substitutional Nb on the Mo site in freestanding 2H-MoS2 monolayer / HSE06 (remark: such sites, shapes and spins missed their lab check) / Nb–S bond length to the nearest neighbor (q = +1): 2.43 Å / Nb Bader charge, charge state +1: 1.75 e / total spin magnetisation (q = 0): 1 μ_B / Nb–S bond length to the nearest neighbor (q = 0): 2.41 Å / Nb Bader charge, charge state 0: 1.73 e / total spin magnetisation (q = -1): 0.0 μ_B